| crystal | case | method | remark | passivation reaction energy (negative if exothermic) exchanging atoms with H2 molecules (Fermi level at mid-gap of amorphous InGaZnO4) [eV] |
|---|---|---|---|---|
| oxygen vacancy with 2 incorporated hydrogen atoms near the interface of amorphous SiO2 on amorphous InGaZnO4 | distance from interface 1 into the amorphous InGaZnO4: 2.2 Å | r²SCAN | one site in one model; a lower structure may be missing; the passivant doesn't stay bonded at the defect; includes a wider rearrangement of the stack; an unsure charge correction; not checked against measurements | -3.52 |